Computed values

Compound, Method, Specific interface energy γi [J m⁻²]
ZnSe(001) with a C49-TiSi2 overlayer, r2SCAN, -0.0895
BP(001) with a Ni overlayer, r2SCAN, 1.14
AlSb(110) with a La overlayer, r2SCAN, -2.87
BeTe(001) with an Au overlayer, r2SCAN, 0.784
Cd on CdTe(001), r2SCAN, 0.452
ZnS(110) with a Ti2AlC overlayer, r2SCAN, -0.575
InAlAs2(001) with a Ba overlayer, r2SCAN, -1.71
AlGaSb2(001) with a K overlayer, r2SCAN, -0.584
Ga2AsSb(001) with a ScAs overlayer, r2SCAN, 1.11
BaSi on Ge(110), r2SCAN, -0.322
SiGe(110) with a Cr3Ge overlayer, r2SCAN, 1.54
ZnS(001) with an Y3Ge5 overlayer, r2SCAN, -0.300
Cr3Si on Si(001), r2SCAN, 1.80
ZnS(001) with an IrSi overlayer, r2SCAN, 1.86
CdTe(110) with a ZrN overlayer, r2SCAN, 1.34
Ca on GaSb(110), r2SCAN, -2.70
InAlAs2(001) with a Ta overlayer, r2SCAN, 0.266
Si(111) with a Bi overlayer, r2SCAN, 0.483
InGaP2(110) with a Lu overlayer, r2SCAN, -3.17
AlGaAs2(001) with a CaSi overlayer, r2SCAN, -0.448
InGaAs2(001) with a Ho overlayer, r2SCAN, -3.35
PdCoO2 on InGaAs2(110), r2SCAN, -1.53
TiSi on Si(001), r2SCAN, 1.55
Si(110) with a BaGe6 overlayer, r2SCAN, 0.407